* IrAl(110)/Pca2_1-ZrO2(001)/IrAl(110) heterostructure under short-circuit boundary conditions, 8-cation-layer monodomain film, abrupt interfaces, CsCl-type IrAl electrodes strained to match, cubic fluorite as the polarization reference: PBEsol on r²SCAN+rVV10 geometries (remark: the same calculation in HSE06 missed its lab check) electron barrier (interface that the polarization points toward) 1.94 eV
* (111)-oriented polar orthorhombic Hf0.5Zr0.5O2 (space group Pca2_1) between short-circuited (0001)-oriented ruthenium electrodes, 6 cation planes thick, ordered alloy, hcp Ru strained to fit the film, abrupt single-domain model, polarization counted from cubic fluorite, with Mg in place of all the outermost cations and 1 O removed for each outermost cation at its top interface, polarized toward the top interface: PBEsol with a finer k-mesh on r²SCAN+rVV10 geometries (remark: the same calculation in HSE06 missed its lab check) electron barrier (interface that the polarization points away from) 1.46 eV, electron barrier (interface that the polarization points toward) 2.00 eV, hole barrier (interface that the polarization points away from) 2.47 eV, hole barrier (interface that the polarization points toward) 1.94 eV
* a shorted capacitor of wurtzite Ga0.67Sc0.33N (0001) between B-ended ZrB2(0001) electrodes, 8 cation planes thick, ordered alloy with zigzag chains of the rarer cation, AlB2-type ZrB2 strained to fit the film, abrupt single-domain model: PBEsol with a finer k-mesh on r²SCAN+rVV10 geometries (remark: the same calculation in HSE06 missed its lab check) electron barrier (interface that the polarization points away from) 1.11 eV, electron barrier (interface that the polarization points toward) 1.93 eV, hole barrier (interface that the polarization points away from) 1.94 eV, hole barrier (interface that the polarization points toward) 1.12 eV
* RuAl(110)/Pca2_1-Hf0.5Zr0.5O2(001)/RuAl(110) heterostructure under short-circuit boundary conditions, 8 cation planes thick, ordered alloy, CsCl-type RuAl strained to fit the film, abrupt single-domain model, polarization counted from cubic fluorite, with 1/2 O removed for each outermost cation at its top interface, polarized toward the top interface: spin-polarized r²SCAN+rVV10 on geometries relaxed without spin (remark: the same calculation in HSE06 missed its lab check) electron barrier (interface that the polarization points away from) 1.66 eV, electron barrier (interface that the polarization points toward) 1.64 eV, hole barrier (interface that the polarization points away from) 2.96 eV, hole barrier (interface that the polarization points toward) 2.98 eV
* FE Hf0.5Zr0.5O2(111) (Pca2_1) between (111)-oriented iridium plates with no voltage across them, 6 cation planes thick, ordered alloy, fcc Ir strained to fit the film, abrupt single-domain model, polarization counted from cubic fluorite, with 1/2 O removed and 1/2 N added for each outermost cation at its top interface, polarized toward the top interface: PBEsol on r²SCAN+rVV10 geometries (remark: the same calculation in HSE06 missed its lab check) electron barrier (interface that the polarization points away from) 1.80 eV, electron barrier (interface that the polarization points toward) 1.49 eV, hole barrier (interface that the polarization points away from) 2.21 eV, hole barrier (interface that the polarization points toward) 2.52 eV
* ferroelectric Pca2_1 Hf0.5Zr0.5O2(001) film sandwiched between O-terminated RuO2(100) electrodes under short-circuit conditions, 8 cation planes thick, ordered alloy, rutile RuO2 strained to fit the film, abrupt single-domain model, polarization counted from cubic fluorite, with 1/2 H added for each outermost cation at its top interface, polarized away from the top interface: PBEsol with a finer k-mesh on r²SCAN+rVV10 geometries (remark: the same calculation in HSE06 missed its lab check; sensitive to spin) electron barrier (interface that the polarization points away from) 2.65 eV, electron barrier (interface that the polarization points toward) 1.66 eV, hole barrier (interface that the polarization points away from) 1.37 eV, hole barrier (interface that the polarization points toward) 2.36 eV
* a shorted capacitor of polar (Pca21) Hf0.5Zr0.5O2 (001) between N-ended TiN(111) electrodes, 8 cation planes thick, ordered alloy, rock-salt TiN strained to fit the film, abrupt single-domain model, polarization counted from cubic fluorite, with 1/2 O added for each outermost cation at its top interface, polarized toward the top interface: RPBE on r²SCAN+rVV10 geometries (remark: the same calculation in HSE06 missed its lab check; an electrode reconstructed) electron barrier (interface that the polarization points away from) 2.02 eV, electron barrier (interface that the polarization points toward) 2.42 eV, hole barrier (interface that the polarization points away from) 2.13 eV, hole barrier (interface that the polarization points toward) 1.73 eV
* CoAl(110)/Pca2_1-ZrO2(001)/CoAl(110) heterostructure under short-circuit boundary conditions, 8-cation-layer monodomain film, abrupt interfaces, CsCl-type CoAl electrodes strained to match, cubic fluorite as the polarization reference: spin-polarized r²SCAN+rVV10 on geometries relaxed without spin (remark: the same calculation in HSE06 missed its lab check; the electrode is strained by up to 6.5%; sensitive to spin) electron barrier (interface that the polarization points away from) 1.13 eV, electron barrier (interface that the polarization points toward) 2.35 eV, hole barrier (interface that the polarization points toward) 2.07 eV
* (001)-oriented polar orthorhombic HfO2 (space group Pca2_1) between short-circuited (110)-oriented tungsten electrodes, 8 cation planes thick, bcc W strained to fit the film, abrupt single-domain model, polarization counted from cubic fluorite, with 1 O removed for each outermost cation at its top interface, polarized toward the top interface: RPBE on r²SCAN+rVV10 geometries (remark: the same calculation in HSE06 missed its lab check) electron barrier (interface that the polarization points away from) 1.51 eV, electron barrier (interface that the polarization points toward) 0.66 eV, hole barrier (interface that the polarization points away from) 3.00 eV, hole barrier (interface that the polarization points toward) 3.85 eV
* short-circuited metal-ferroelectric-metal capacitor of P4mm PbTiO3(001) with RuO2-terminated SrRuO3(001) as the metal, 17 cation planes thick, PbO-terminated, cubic perovskite SrRuO3 electrodes strained to the film, abrupt single-domain model, with La replacing all outermost cations at the top interface, P pointing away from the top interface: PBEsol with a finer k-mesh on r²SCAN+rVV10 geometries (remark: the same calculation in HSE06 missed its lab check; sensitive to spin; carriers spilled into the film in r2SCAN+rVV10, so barriers and fields reflect a pinned band edge, not the interface) electron barrier (interface that the polarization points away from) 0.52 eV, electron barrier (interface that the polarization points toward) -0.06 eV, hole barrier (interface that the polarization points away from) 1.15 eV, hole barrier (interface that the polarization points toward) 1.73 eV
* short-circuited VN(111)/wz-ZnO(0001)/VN(111) heterostructure with each electrode terminated by its V plane, film: 8 cation layers, single domain, electrodes: rock-salt VN strained to film: PBEsol with a finer k-mesh on r²SCAN+rVV10 geometries (remark: the same calculation in HSE06 missed its lab check; an electrode reconstructed; an interface reacted; carriers spilled into the film in r2SCAN+rVV10, so barriers and fields reflect a pinned band edge, not the interface) electron barrier (interface that the polarization points away from) -1.10 eV, electron barrier (interface that the polarization points toward) -0.13 eV, hole barrier (interface that the polarization points away from) 1.80 eV, hole barrier (interface that the polarization points toward) 0.84 eV
* shorted capacitor of polar (Pca21) Hf0.5Zr0.5O2 (001) on Ti-ended TiN(111) and under Au(111), 8 cation planes thick, ordered alloy, rock-salt TiN and fcc Au strained to fit the film, abrupt single-domain model, polarization counted from cubic fluorite, polarized toward the top interface: TASK on r²SCAN+rVV10 geometries (remark: the same calculation in HSE06 missed its lab check; an electrode reconstructed) electron barrier (interface that the polarization points away from) 1.56 eV, electron barrier (interface that the polarization points toward) 3.94 eV, hole barrier (interface that the polarization points away from) 3.87 eV, hole barrier (interface that the polarization points toward) 1.49 eV
* IrAl(001)/PbZr0.5Ti0.5O3(001)/IrAl(001) capacitor (P4mm film, Ir-terminated electrodes) under short-circuit boundary conditions, 16 cation planes thick, ending in (Zr,Ti)O2 below and PbO above, ordered alloy, CsCl-type IrAl strained to fit the film, abrupt single-domain model, polarized toward the top interface: r²SCAN+rVV10 (remark: the same calculation in HSE06 missed its lab check; the electrode is strained by up to 5.7%; sensitive to the k-mesh) electron barrier (interface that the polarization points away from) 1.30 eV, electron barrier (interface that the polarization points toward) 1.22 eV, hole barrier (interface that the polarization points away from) 1.50 eV, hole barrier (interface that the polarization points toward) 1.58 eV
* FE Hf0.5Zr0.5O2(111) (Pca2_1) between (111)-oriented rhodium plates with no voltage across them, 6 cation planes thick, ordered alloy, fcc Rh strained to fit the film, abrupt single-domain model, polarization counted from cubic fluorite, with 1/2 N added for each outermost cation at its top interface, polarized toward the top interface: PBEsol on r²SCAN+rVV10 geometries (remark: the same calculation in HSE06 missed its lab check) electron barrier (interface that the polarization points away from) 1.82 eV, electron barrier (interface that the polarization points toward) 2.02 eV, hole barrier (interface that the polarization points away from) 2.22 eV, hole barrier (interface that the polarization points toward) 2.02 eV
* w-Al0.67Sc0.33N(0001) capacitor (Mo(110) electrodes, shorted, V = 0), 8 cation planes thick, ordered alloy with zigzag chains of the rarer cation, bcc Mo strained to fit the film, abrupt single-domain model, with Al in place of the metal of the electrode's first plane at its top interface, polarized away from the top interface: PBEsol with a finer k-mesh on r²SCAN+rVV10 geometries (remark: the same calculation in HSE06 missed its lab check; an electrode reconstructed) electron barrier (interface that the polarization points away from) 0.51 eV, electron barrier (interface that the polarization points toward) 1.20 eV, hole barrier (interface that the polarization points away from) 2.42 eV, hole barrier (interface that the polarization points toward) 1.72 eV
* short-circuited CoSi2(001)/Hf0.5Zr0.5O2(001)/CoSi2(001) capacitor with a ferroelectric Pca2_1 film and Si-terminated electrodes, 8 cation planes thick, ordered alloy, fluorite-type CoSi2 strained to fit the film, abrupt single-domain model, polarization counted from cubic fluorite, with 1/2 N added for each outermost cation at its top interface, polarized toward the top interface: HSE06 band edges on the r²SCAN+rVV10 line-up (remark: this method missed its lab check; the electrode is strained by up to 5.1%) electron barrier (interface that the polarization points away from) 1.88 eV, electron barrier (interface that the polarization points toward) 1.41 eV, hole barrier (interface that the polarization points away from) 3.87 eV, hole barrier (interface that the polarization points toward) 4.34 eV